Calculated properties

According to r²SCAN+rVV10, Sn on Zn's site in ZnTe (space group F-43m) has a distance from the Sn atom to its nearest neighbour, Zn (charge -2) of 2.61 Å and a displacement of the Sn atom from the lattice site (charge -2) of 1.15 Å.